YIr2O6, (11-20) surface slab, slab thickness of about 10 Å, indexed in the ordered cell, O atoms nearest the surface replaced with C by PBEsol => mean nearest-neighbour (NN) spacing 1.853 Å, thickness t measured between outermost atomic centres 10.32 Å, dNN between a substituted site and the rest of the film 1.274 Å
LaAuSn in F-43m, (110)-oriented surface, d_slab = 9.7 Å by r2SCAN => EA 3.26 eV
mu-Ta7Ni6 by MACE-MPA-0 (machine-learned potential) => C44 67.83 GPa, VRH Poisson's ratio 0.335, vL (polycrystal) 4.784 km/s, polycrystalline shear wave velocity 2.385 km/s, Debye characteristic temperature from elastic data 325.8 K
Cs2Cu3SnF12 in R-3m, neutral Cs vacancy (V(Cs)), 36-atom supercell, elemental reference states by r2SCAN+D3(BJ) (remark: not the ground state; doubtful: it includes the strain energy of another functional's geometry) => defect formation enthalpy ΔHf 5.82 eV